compound & space group & method & B$_{0}$ [GPa] \\
\hline
ScMn5Ga7 & Imm2 & DFT (r2SCAN) & 78 \\